DFT results

zircon-type HfSiO4, complex formed by H at an interstitial site and a Si antisite on the Hf site (H_i–Si_Hf), charge -1, C1 symmetry, local vibrational mode: the 2nd highest of 4, a bend or wag of H across its bond to Si, in a phonon gap by RPBE at r2SCAN's lattice (remark: its lab check passed, but had no case like this) => harmonic vibrational frequency 826 cm^-1
bare Cu(111) vs. methylated amorphous SiO2 standing in for SiOCH, σ(Si-CH3) = 2.8 nm⁻², σ(OH) = 1.4 nm⁻², initial uptake of HfI4 with no inhibitor, precursor at 10 Pa by transition-state theory on r2SCAN+rVV10 (no better than guessing on published processes) (remark: this method missed its lab check on sticking probabilities; first steps on ideal surfaces, not a film's selectivity; one patch of a glass that a learned potential made; the slab may have a lower form; this approach missed its lab check on selectivity; uptake on Cu(111) may be too high) => log10 of the uptake rate ratio of Cu(111) to SiOCH at 150 °C 0.4, log10 of the uptake rate ratio of Cu(111) to SiOCH at 250 °C 1.3, log10 of the uptake rate ratio of Cu(111) to SiOCH at 350 °C 1.9